{"formula": "amorphous In-Zn mixed oxide with a molar In-to-Zn ratio of 1:2", "case": "Zn atom (bonded to 3 O; to 4 O without the defect; 2.50 Å from the defect) at an O vacancy with one H 4.2 Å away (charge -1; as H on metal; the missing O was bonded to 2 In and 2 Zn; the metals nearest to the vacant site are In at 1.6 Å, Zn at 2.0 Å, Zn at 2.5 Å, In at 3.1 Å and Zn at 3.3 Å)", "xc": "DFT (r2SCAN)", "remark": "not checked against measurements; a learned potential made the glass; it may ionize in a larger cell; metals trap two of the electrons, and in HSE06 such forms are almost never as stable as charge +1; without the cell's charged background, about 0.2 eV higher per unit of positive charge; with the core hole its sign may differ", "initial-state Zn 1s binding energy relative to the average for zinc in the defect-free film [eV]": 0.78, "initial-state contribution to the Zn 1s binding energy shift, referenced to the same atom with no defect present [eV]": 0.81}
{"formula": "amorphous Ga-Zn mixed oxide with a molar Ga-to-Zn ratio of 1:5", "case": "Zn atom (bonded to 3 O and 1 H; to 4 O without the defect; 1.76 Å from the defect) at an O vacancy holding one H (charge +1; as H on metal; the missing O was bonded to 1 Ga and 3 Zn; nearest metals Ga at 1.8 Å, Zn at 2.1 Å, Zn at 2.6 Å, Zn at 2.8 Å and Ga at 3.2 Å)", "xc": "DFT (r2SCAN)", "remark": "not checked against measurements; a learned potential made the glass; without the cell's charged background, about 0.2 eV higher per unit of positive charge; with the core hole its sign may differ", "initial-state Zn 1s binding energy relative to the average for zinc in the defect-free film [eV]": 0.76, "initial-state contribution to the Zn 1s binding energy shift, referenced to the same atom with no defect present [eV]": 0.93}
{"formula": "amorphous In-Zn mixed oxide with a molar In-to-Zn ratio of 1:5", "case": "Zn atom (bonded to 4 O; 3.31 Å from the defect) at an O vacancy (charge +2; the missing O was bonded to 4 Zn; nearest metals Zn at 1.7 Å, Zn at 2.4 Å, Zn at 2.7 Å, Zn at 2.9 Å and In at 3.1 Å)", "xc": "DFT (r2SCAN)", "remark": "not checked against measurements; a learned potential made the glass; includes a lasting rearrangement of the glass; without the cell's charged background, about 0.2 eV higher per unit of positive charge; with the core hole its sign may differ", "initial-state Zn 1s binding energy relative to the average for zinc in the defect-free film [eV]": -0.30, "initial-state contribution to the Zn 1s binding energy shift, referenced to the same atom with no defect present [eV]": -0.01}